| crystal | symmetry | method | K0 [GPa] |
|---|---|---|---|
| Rb2NaHgF6 | Fm-3m | PET-MAD-S 1.6 (machine-learned potential) | 42 |
| AlBNAs | Pmm2 | PBEsol | 140 |
| SrPdO3 | P6322 | SevenNet-l3i5 (machine-learned potential) | 83 |
| SnHgSeTe | Pmc21 | r²SCAN+rVV10 | 32 |
| CoNiAl5 | Cm | MACE-MPA-0 (machine-learned potential) | 114 |
| Cs2CuAuO4 | Amm2 | PBEsol | 32 |
| ZnTaN2 | P4/mmm | PET-OMat-S (machine-learned potential) | 273 |
| CaMg2P2O8 | P-3 | PBEsol | 88 |
| AlGa3O4F4 | P-6m2 | PBEsol | 161 |
| NiIn2SnBi | P3m1 | PBEsol | 60 |
| La2AgCu3 | Pmm2 | PET-OMat-S (machine-learned potential) | 62 |
| Co6N | P-31m | MACE-MPA-0 (machine-learned potential) | 181 |